Computed values

RbIn(OH)₄ (C2) by DFT-r2SCAN (remark: without LO-TO splitting) → highest zone-center phonon 3735 cm-1